Computed values

Crystal  Space group  Case  Theory  Remark  Formation energy [eV per atom]
Cs2Cd2Br3Cl3  R-3m  superlattice period 2 + 2  PBEsol+D3(BJ)  doubtful: it includes the strain energy of another functional's geometry  -1.6